A Hf atom (bonded to 5 O at 1.96 to 2.18 Å; 0.7 Å into the amorphous SiO2 from the SiO2/HfO2 interface nearest the channel's upper face) in a stack of HfO2/SiO2 on (001) Si0.75Ge0.25 coherently strained to silicon was studied in HSE (remark: one small model of the interface; the alloy is an ordered stand-in), where its q_IAO(Hf) in the ground state equals 1.69 e. A Hf atom (bonded to 5 O at 1.98 to 2.48 Å; 1.9 Å from the defect's centre; 0.8 Å into the amorphous SiO2 from the SiO2/Hf0.5Zr0.5O2 interface nearest the channel's lower face) at an O vacancy (charge 0; 0.1 Å into the amorphous SiO2 from the SiO2/Hf0.5Zr0.5O2 interface nearest the channel's lower face) in a stack of Hf0.5Zr0.5O2/SiO2/Si(001) was studied in HSE (remark: one small model of the interface), where its q_IAO(Hf) in the ground state equals 1.19 e.